{"compound": "Al1 Ba1 La1 O4", "space_group": "P2_12_12_1", "method": "DFT-HSE06", "high-frequency dielectric constant": 3.64, "refractive index n": 1.91, "birefringence δ": 0.044, "sub-gap reflectivity R": 0.098, "clamped-ion polarisability [Å³ per formula unit]": 11.7}
{"compound": "CuAsO4", "space_group": "C2/m", "method": "r2SCAN and r2SCAN+rVV10", "high-frequency dielectric constant": 7.24, "ionic dielectric constant ε_ion": 5.48, "refractive index n": 2.69, "birefringence δ": 1.429, "sub-gap reflectivity R": 0.210, "clamped-ion polarisability [Å³ per formula unit]": 10.1}